First-principles data

chromium disulfide, two-dimensional crystal
functional: HSE06
remark: not the ground state; doubtful: this k-mesh is coarse for a metal
work function: 6.88 eV

InTe (space group Fm-3m), +2% uniaxial strain along [110]
functional: PET-MAD-S 1.6 (machine-learned potential)
ΔE vs. the undeformed cell: 1.130 meV per atom
uniaxial normal stress (compression negative): 0.608 GPa

YAuOTe (space group Cmme)
functional: HSE06
theoretical direct band gap: 1.287 eV

rutile tungsten dioxide (space group P42/mnm), biaxially strained by +0.5% in the (100) plane
functional: OFR2
density of electronic states g(E) within roughly 0.2 eV on either side of the Fermi level: 0.305 states/eV per atom
ΔE vs. the undeformed cell: 0.591 meV per atom
mean in-plane stress (negative in compression): 1.812 GPa